Simulation summary

r2SCAN-D4//ωB97X-D3(BJ) run on polar dissociation of an isolated BCl2(AsH3) molecule to BCl(AsH3)⁺ and Cl⁻ by electron impact (remark: not checked against measurements) finished: thermochemical threshold at 0 K = 7.66 eV